Computed values

Formula, Case, Method, Remark, Result
Zr2Al2O7 glass, "reaction Zr-O + NH3 → Zr-NH2 + H-O of one molecule with one Zr-O bond, one representative bond of length 2.17 Å between the attacked Zr (bound to 7 O) and the departing O (bound to 1 Al and 2 Zr, at 97° and 107° to the bond)", r2SCAN+rVV10, "barely checked against measurements; a learned potential made the glass; other bonds change too; probably about 0.2 eV too low, to judge by coupled cluster on molecules; the search is unsure in glasses with a metal; the attacked bond doesn't fully break", transition-state energy (relative to the free gas and the empty glass) 3.51 eV
reaction of [WO4]²⁻ with C4H6O5 in water to give [WO2(C4H3O5)(OH)]²⁻ and H2O, "ligand, in any protonation state: L-malate", ωB97M-V/C-PCM//B3LYP-D4 with no outer waters, "not checked against measurements, and ωB97M-V/SMD's mean absolute error on binding constants is 9.3 log units", log10 of the equilibrium constant at 25 °C 19.7